Computed values

PBEsol predicts that a Sr2TiSnO6(100) slab (space group I4/m, no. 87) (film thickness 8.4 Å) has a theoretical Eg of 2.5 eV.
PW91 predicts that an Al6P2As3Sb(010) slab (space group Cm, no. 8) (film thickness 18.2 Å) has a theoretical lowest direct bandgap of 1.471 eV.